Computed values

We ran r²SCAN+rVV10 on ordered HgTe$_{0.8}$S$_{0.2}$ (space group R3m) and found that its shear modulus is 12 GPa and its elastic modulus is 33 GPa.
When YNi$_{4}$In$_{6}$ (space group P$\bar{6}$m2) is calculated with DFT-r2SCAN, the shear modulus is 33 GPa and the elastic modulus is 89 GPa.
We ran DFT-r2SCAN on monoclinic rubidium molybdate and found that its shear modulus is 10 GPa and its elastic modulus is 27 GPa.
We ran DFT-r2SCAN on Ag$_{2}$HgGeSe$_{4}$ (space group I$\bar{4}$2m) and found that its shear modulus is 13 GPa and its elastic modulus is 36 GPa.